crystal, system, theory, remark, initial-state Ga 1s binding-energy shift (relative to its element's mean in the defect-free film) [eV], initial-state Ga 1s binding-energy shift (relative to the same atom without the defect) [eV]
amorphous InGaZnO4 of low density (5.53 g/cm³), "Ga atom (bonded to 4 O; 3.43 Å from the defect) at interstitial H (charge -1; as H on metal; nearest metals Ga at 1.5 Å, Ga at 2.5 Å, Zn at 2.8 Å, Ga at 3.3 Å and Ga at 3.4 Å)", DFT (r2SCAN), "not checked against measurements; a learned potential made the glass; usually not the lowest form at this charge; includes a lasting rearrangement of the glass; without the cell's charged background, about 0.2 eV higher per unit of positive charge; with the core hole its sign may differ", 0.30, -0.01